Simulation summary

[HSE06] gallium arsenide (GaAs), Se dopant on an As site adjacent to a Ga monovacancy (Se_As–V_Ga), charge -1, spin 1/2, about Cs symmetry, nucleus: As with 4 Ga at 2.45 to 2.47 Å, 4.15 Å from the atom with the most spin, mean of 2 alike (remark: probably depends on the cell's size; the isotropic part lacks core polarization; in a test radical the isotropic part was over 25% off the all-electron value): principal ⁷⁵As hyperfine value (smallest in size) = -1.20 MHz, principal ⁷⁵As hyperfine value (middle in size) = -1.51 MHz, principal ⁷⁵As hyperfine value (largest in size) = 28.4 MHz